* amorphous In-Ga oxide (In:Ga = 1:1), O atom (bonded to 2 In and 1 Ga; 3.58 Å from the defect) at an O vacancy (charge +2; the missing O was bonded to 2 In and 1 Ga; nearest metals In at 2.1 Å, In at 2.7 Å, Ga at 3.0 Å, Ga at 3.0 Å and Ga at 3.2 Å): DFT (r2SCAN) (remark: such values missed their lab check; a learned potential made the glass; includes a lasting rearrangement of the glass) ¹⁷O QCC (C_Q) 5.80 MHz, quadrupole asymmetry parameter η 0.46
* reaction Rh(hfac)(CO)2* + H* → Rh(CO)2* + Hhfac* on Rh(100), Hhfac: hexafluoroacetylacetone (enol), hfac: hexafluoroacetylacetonate: RPBE//rev-vdW-DF2 (remark: this method puts whole depositions too far uphill) ΔE of reaction with adsorbates at infinite separation -0.15 eV
* gaseous IrH(C2H5)I(PF3)3: ωB97X-D3(BJ) dipole moment μ 3.29 D
* SiCH3 adsorbed on Ni-terminated δ-Ni2Si(100) (axes b < a < c) precovered with 13.4 Si per nm², 1.05 nm² cell: rev-vdW-DF2 net Bader charge of the adsorbate 0.25 e, adsorption-induced work function shift Δφ -0.31 eV, highest unscaled harmonic adsorbate frequency ω_max 3024 1/cm
* rhombohedral LAO in R3̄c, Ca(La) defect, lowest-energy structure taken separately for each charge: hybrid DFT (HSE06) (remark: rough, as the host's stress is far from linear; the supercell may bias an open shell's anisotropy; not checked against measurements) lowest principal value of the force dipole tensor at defect charge q = 0 (positive when it dilates the crystal) -8.9 eV, intermediate eigenvalue of the elastic dipole tensor in charge state 0 (positive for lattice expansion) -0.6 eV, elastic dipole tensor, max. principal value (q = 0, > 0 for expansion) 2.9 eV
* c-indium(III) oxide, B(In) defect, B displaced from the C2 In site on relaxation, q = +2, without phonon-carrier scattering, 1×10²⁰ defects/cm³: r2SCAN + T-matrix and Boltzmann transport (remark: this method missed its lab check on dopants that give free carriers; the defect's scattering is probably a little low) mean phonon relaxation rate due to defect scattering at 0.5 THz 0.14 ns⁻¹, mean phonon relaxation rate due to defect scattering at 1 THz 2.5 ns⁻¹, mean phonon relaxation rate due to defect scattering at 1.5 THz 16 ns⁻¹, mean phonon relaxation rate due to defect scattering at 2 THz 59 ns⁻¹, mean phonon relaxation rate due to defect scattering at 3 THz 130 ns⁻¹, mean phonon relaxation rate due to defect scattering at 4 THz 120 ns⁻¹
* HCO* dissociation to CH* + O* on the RuAl(110) surface exposing both Al and Ru: optB88-vdW//rev-vdW-DF2 (remark: the same calculation in rev-vdW-DF2 missed its lab check) energy barrier for the surface reaction from the adsorbed initial state 0.49 eV
* wurtzite AlN in P63mc, S on N's site next to a vacancy of N, charge +1, spin 1/2, about C1 symmetry, nucleus: N with 4 Al at 1.87 to 1.89 Å, 4.52 Å from the atom with the most spin: hybrid DFT (HSE06) ¹⁴N isotropic hyperfine coupling constant 19.0 MHz, axial part b of the ¹⁴N hyperfine interaction (A∥ = a_iso + 2b) 2.31 MHz, ¹⁴N nuclear quadrupole coupling constant 0.06 MHz, N↑ − N↓ in the atom's Voronoi cell 0.050 electrons, Ns↑ − Ns↓ in the atom's PAW sphere 0.007 electrons, p-orbital spin population in the atom's PAW sphere 0.029 electrons
* amorphous InGaZnO_x (In/Ga/Zn molar ratio 1/4/1), Ga atom (bonded to 4 O; 3.52 Å from the defect) at an O vacancy (charge +2; the missing O was bonded to 1 Ga and 2 Zn; nearest metals Ga at 2.2 Å, Zn at 2.4 Å, Zn at 2.6 Å, Ga at 3.2 Å and Ga at 3.5 Å): DFT (r2SCAN) (remark: not checked against measurements; a learned potential made the glass; includes a lasting rearrangement of the glass; without the cell's charged background, about 0.2 eV higher per unit of positive charge; with the core hole its sign may differ) initial-state Ga 1s core-level binding energy shift relative to the Ga average in the defect-free film 0.00 eV, initial-state Ga 1s core-level shift (CLS) from the same atom's binding energy in the pristine structure 0.11 eV
* vanadium nitride (VN) in Fm3̄m, under uniaxial tension along [100], all other stress components relaxed: DFT (r2SCAN) (remark: in r2SCAN the structure is unstable, or nearly so, even before it's strained; run without spin, though a magnetic state lies lower at the highest stress) energy relative to the unstrained structure at 15% tensile strain 185.6 meV per atom, energy relative to the unstrained structure at 17.5% tensile strain 227.7 meV per atom, energy relative to the unstrained structure at 20% tensile strain 268.5 meV per atom
* clean Co(0001), surface Co atom (bonded to 9 Co, and to C of the adsorbate; 0.1 Å above the adsorbate-free surface's top heavy atom; one of 3 alike) beside reacted COS (split into CO (on Co) and S (on Co)), θ = 1.19 nm⁻²: r2SCAN ΔSCF on r2SCAN+rVV10 geometries (remark: its lab check passed, but had no case like this; its calibration, in a metal, may not carry over; other products may be lower; about the mean of a spin-split line) Co 2p3/2 BE (vs. EF, one-point calibration to experiment) 778.33 eV
* ruthenium monosilicide (RuSi) in Pm3̄m, vacancy-mediated migration of calcium, occupying the Ru lattice site, associated with a missing Ru atom: DFT (r2SCAN) (remark: not checked against measurements; may not be converged with the cell's size) impurity–vacancy binding energy (positive if attractive) 0.48 eV
* amorphous Ta₅₄Si₃₆N₁₀ (a-Ta₅₄Si₃₆N₁₀), generated by melt quenching: LDA on PBEsol geometries (remark: a learned potential made the glass) density of states at the Fermi level 0.48 states/(eV atom)
* ordered Mg₀.₅Zn₀.₅O in Pmc2₁, In(Mg) defect, chemically ordered alloy: hybrid DFT (HSE06) d_min(In–O), q = +1 2.04 Å, off-centre displacement of the In atom at charge +1 0.03 Å
* ruthenium (Ru) in P6₃/mmc, O_i–S_Ru defect pair, 96-atom host supercell, defects separated by 2.11 Å, no host atom adjacent to both, 3 ruthenium atoms next to the oxygen: DFT (r2SCAN) off-centre shift of sulfur relative to its lattice site 0.74 Å
* amorphous Al₂O₃ with a surface OH density of 7.2 nm⁻², C atom (in a molecule with no bond to the surface; bonded to 3 H and Hf; one of 2 alike) of intact adsorbed HfCp2Me2, θ = 0.90 nm⁻²: r2SCAN ΔSCF on r2SCAN+rVV10 geometries (remark: its lab check passed, but had no case like this; one small patch, and a learned potential made the glass; the surface is metastable, as it has a lower form) EB(C 1s) (adsorbate-free surface E_vac = 0, calibrated to one experimental line) 287.81 eV
* α-cristobalite SiO₂(101) surface with 2.4 OSi(CH3)3 and 2.4 OH groups per nm², N atom (in a molecule with no bond to the surface; bonded to 3 H; accepting an H bond from O, donating an H bond to O) of intact adsorbed NH3, θ = 0.61 nm⁻²: r2SCAN on r2SCAN+rVV10 geometries (remark: one of several forms of this termination) atoms-in-molecules (AIM) charge on N in the ground state -1.27 e, Bader charge of N with the core hole (hole charge included) -1.30 e, extra electrons in the adsorbate's Bader volumes with the core hole relative to the ground state (overestimate of charge transfer) 0.16
* the gas-phase abstraction ScCl3 + GeH3 → ScCl2 + GeH3Cl: PBE0-D3(BJ)//ωB97X-D3(BJ) (remark: the same calculation in ωB97M-V missed its lab check on activation energies; the saddle lies below the separated products) doublet TS enthalpy relative to isolated reactants (T = 298 K) 0.5 kJ mol⁻¹
* amorphous oxide of Ga and Zn in the atomic ratio 1:5, O atom (of a hydroxyl; neighbours Zn at 2.02 Å (which has 4 O), Zn at 2.10 Å (4 O), Zn at 2.10 Å (4 O); H at 0.968 Å; 0.97 Å from the defect) at an O vacancy holding two H (charge +2; as one H on metal and a hydroxyl; the missing O was bonded to 1 Ga and 3 Zn; nearest metals Ga at 1.8 Å, Zn at 1.9 Å, Zn at 2.5 Å, Ga at 3.2 Å and Zn at 3.2 Å): r2SCAN ΔSCF (remark: a learned potential made the glass; without the cell's charged background, about 0.2 eV higher per unit of positive charge) ΔEB(O 1s) with respect to the pristine-film O average 2.13 eV
* amorphous In-Zn oxide (In:Zn = 5:1), O atom (neighbours Zn at 2.11 Å (which has 5 O), Zn at 2.16 Å (4 O), In at 2.17 Å (5 O), In at 2.18 Å (3 O); 2.62 Å from the defect) at an O vacancy (charge 0; the missing O was bonded to 2 In and 1 Zn; nearest metals In at 1.2 Å, In at 2.1 Å, Zn at 2.2 Å, Zn at 3.1 Å and In at 3.4 Å): r2SCAN with a full core hole (remark: such values missed their lab check; a learned potential made the glass) O K-edge absorption onset shift relative to the same atom without the defect -0.20 eV, O K-edge absorption centroid shift relative to the same atom without the defect 0.09 eV
* HfZrO4 in Pc, W on Hf's site next to a vacancy of O, polar orthorhombic phase, Hf and Zr in alternate (001) planes, charge +1, spin 1/2, on the O site with 2 Hf and 2 Zr at a mean 2.19 Å, about C1 symmetry, nucleus: O with 1 W at 2.03 Å, 1 Zr at 2.11 Å and 1 Hf at 2.12 Å, 2.03 Å from the atom with the most spin: hybrid DFT (HSE06) isotropic ¹⁷O hyperfine constant A_iso 3.75 MHz, axial component of the ¹⁷O hyperfine tensor, (A∥ − A_iso)/2 -3.09 MHz, ¹⁷O nuclear quadrupole coupling e²Qq/h -2.76 MHz, η 0.52, N↑ − N↓ in the atom's Voronoi cell 0.018 electrons, Ns↑ − Ns↓ in the atom's PAW sphere -0.001 electrons
* the reaction Si3H8* → SiH3SiHSiH3* + H* on Si-terminated IrSi(011) (axes b < a < c) precovered with 2.5 CH2CHCH2 per nm², 1.57 nm² cell: harmonic transition-state theory on optB88-vdW//rev-vdW-DF2 (remark: the same calculation in rev-vdW-DF2 missed its lab check on clean surfaces' barriers; it may split as it lands; the layer rearranges into a higher form than its reference, and a lower one may exist) 200 °C forward rate constant, log10(k/s⁻¹) 1.4, 300 °C forward rate constant, log10(k/s⁻¹) 3.3, 400 °C forward rate constant, log10(k/s⁻¹) 4.5
* Ni substituting for Cu at the Σ5 (310)[001] symmetric tilt grain boundary in fcc Cu, one Ni atom per 0.20 nm² of boundary, pulled along its normal at 0 K with the lateral lattice held, 40-site bicrystal 3.6 Å across at its narrowest with boundaries 12 Å apart, strain counted from the clean bicrystal's length: DFT (r2SCAN) (remark: the boundary hardly binds this guest, so it's unlikely to reach this coverage) most-elongated Cu-Cu bond distance at a strain of 0% 2.93 Å, centre-to-nearest-nucleus radius of the biggest void at 0% elongation 2.0 Å
* bare Si(111) reconstructed 2×2 with adatoms and rest atoms, C atom (bonded to H and 2 C; C-C 1.34 to 1.48 Å; one of 2 alike) of intact adsorbed aniline, θ = 0.65 nm⁻²: r2SCAN ΔSCF on r2SCAN+rVV10 geometries (remark: not checked against measurements; the real surface's full reconstruction is left out; less sure, as electrons probably drifted into a level that the hole pulls down) core-level C 1s binding-energy shift relative to C bonded to H and 2 C in gaseous aniline, a mean over 2 such atoms -1.04 eV, final-state (screening) part of the C 1s shift (relative to C bonded to H and 2 C in gaseous aniline, a mean over 2 such atoms) -2.02 eV